Calculated properties

Formula; Symmetry; Case; Functional; ΔEc relative to CdTe (G0W0) [eV]; G0W0 valence band offset (hole barrier) from CdTe [eV]; Lower of the electron and hole barriers from CdTe (G0W0) [eV]
Sc₂MoO₆(001) surface; P4₂/mnm; against: CdTe; band alignment in G0W0 (on r2SCAN's bands); 2.37; -0.92; -0.92